Simulation summary

compound; space group; case; theory; remark; result
zircon-type ZrSiO4; -; Y substitutional on Zr, spin-polarized, total moment 1 μB at charge state 0 and 0 μB at charge state -1; HISS; -; "mass-weighted displacement ΔQ between the charge states (0/-1) 3.04 amu^½ Å; largest displacement of an atom between the charge states (0/-1) 0.35 Å"
tetragonal TaP; I41md, No. 109; free-standing wire, 1.57 nm across and running along [110],, 58 atoms/cell, cell formula Ta29P29; RPBE on rescaled r2SCAN geometries; "not checked against measurements; partly reconstructed from the ideal cut"; "excess energy over the bulk crystal (0 K) 0.552 eV/atom; excess energy per nominal surface area (0 K) 2.17 J/m²"
amorphous mixed oxide of indium, gallium and zinc in the atomic proportions 1:2:1; -; "Ga atom (bonded to 5 O; to 4 O without the defect; 3.60 Å from the defect) at an O vacancy holding two H (charge 0; as two H on metals; the missing O was bonded to 2 Ga and 1 Zn; nearest metals Ga at 1.7 Å, Zn at 2.6 Å, Ga at 2.6 Å, Ga at 3.1 Å and Ga at 3.1 Å)"; r2SCAN; "not checked against measurements; a learned potential made the glass; includes a lasting rearrangement of the glass; with the core hole its sign may differ"; "initial-state Ga 1s binding-energy shift (relative to its element's mean in the defect-free film) 0.04 eV; initial-state Ga 1s binding-energy shift (relative to the same atom without the defect) -0.27 eV"
EtOH adsorbed on graphite(0001); -; adsorbed as the whole molecule, 0.77 per square nanometre; r2SCAN+rVV10; -; "net Bader charge on the adsorbate -0.01 e; work function change on adsorption 0.25 eV"
bixbyite Y2O3; -; complex formed by a Ge substitutional on Y and H at an interstitial site, charge 0, C1 symmetry, local vibrational mode: the 2nd highest of 3, a bend or wag of H across its bond to O; r2SCAN; -; "harmonic wavenumber 894 cm-1; harmonic wavenumber (D in place of the defect's H) 652 cm-1; harmonic wavenumber (¹⁸O in place of ¹⁶O at an O 1.00 Å from the defect's H) 892 cm-1"
monoclinic ZrO2; P21/c; Rh on Zr's site, charge -2, spin 1/2, about C1 symmetry, nucleus: O with 3 Zr at 2.04 to 2.20 Å, 4.63 Å from the atom with the most spin; DD-PBE0 on HSE06 geometries; "this charge is never the stable one; the sign means little, as η is near 1"; quadrupole coupling eQVzz/h of ¹⁷O -0.89 MHz
cyclo[C(CH2)CCHCHCH] adsorbed on Si-terminated PtSi(011) (axes b < a < c) precovered with 15.8 Si per nm²; -; 1.58 nm² cell; RPBE//rev-vdW-DF2; "the same calculation in rev-vdW-DF2 missed its lab check on clean surfaces; the surface itself rearranges; the search may have missed a lower arrangement of the layer"; "formation energy (against CH4(g) and H2(g)) 7.50 eV; change in adsorption energy from the clean surface (positive if weaker) -0.22 eV"
gas-phase oxidative addition of Si2H6 to MoI4 to form Mo(SiH3)2I4; -; -; ωB97M-V//ωB97X-D3(BJ); "this method missed its lab check on transition metals' reaction enthalpies; a species has a lower, rearranged form"; "reaction enthalpy at 298 K 116.5 kJ/mol; Gibbs energy of reaction at 100 °C and 1 bar 185.2 kJ/mol; Gibbs energy of reaction at 200 °C and 1 bar 203.4 kJ/mol; Gibbs energy of reaction at 300 °C and 1 bar 221.5 kJ/mol; Gibbs energy of reaction at 400 °C and 1 bar 239.3 kJ/mol"
stibnite Sb2S3; -; In substitutional on Sb, Wyckoff position 4c, coordinated by 5 S at an average distance of 2.70 Å; DD-RSH-CAM; -; "transition level above valence band (0/-2) 1.47 eV; transition level below conduction band (0/-2) 0.34 eV"
outward migration of hydrogen at Ru(10-11); -; 10.6 atoms of H per nm² adsorbed (7 per cell), weakest-bound atom's move from its most favourable site 2.15–4.3 Å below the surface to its most favourable site at most 2.15 Å below, the others remaining on the surface, no tunnelling contribution; RPBE + harmonic transition-state theory on rescaled rev-vdW-DF2 geometries and vibrations; not checked against measurements; "log10 of the rate constant in s⁻¹ (200 °C) 4.0; log10 of the rate constant in s⁻¹ (300 °C) 5.6; log10 of the rate constant in s⁻¹ (400 °C) 6.7"
isolated W adatom on Mo(110) whose top layer contains Pb at a fraction of 1/4; -; -; transition-state theory on PBEsol with r2SCAN+rVV10's prefactor; "not checked against measurements; the adatom is metastable, as it's lower once it enters or rearranges the surface; the added element's arrangement is assumed; the prefactor is assumed, and may be tenfold off"; "rate per path of exchange with a surface atom (25 °C) 2.5e-17 s⁻¹; rate per path of exchange with a surface atom (100 °C) 1.8e-11 s⁻¹; rate per path of exchange with a surface atom (250 °C) 8.1e-05 s⁻¹; rate per path of exchange with a surface atom (400 °C) 0.40 s⁻¹"
antiparallel bilayer of H-WTe2 on SnS2 in AbC BaB stacking; -; registry given bottom first, anions in caps, strained to a shared lattice constant a; rev-vdW-DF2; "not checked against measurements; rough, as the gap is nearly or fully closed"; "electrostatic potential step (vacuum above minus below) 406.8 mV; interlayer shear mode of rigid layers 12.8 cm-1; interlayer breathing mode of rigid layers 26.5 cm-1"